r2SCAN on r2SCAN+rVV10 geometries predicts that a free-standing (101) film of 6 cation layers cut from anatase (I41/amd) TiO2 (2×1 cell, bare, doped with 1 Ta for Ti and 1 N for O per 39 Å² cell, dopants in the second cation layer) (remark: not checked against measurements) has a solution energy (taking up monoclinic TaON and giving off rutile TiO2) of 0.319 eV per Ta and a change in the vacuum level difference across the slab relative to the undoped slab (surface closer to the dopants minus surface farther away) of 0.30 eV.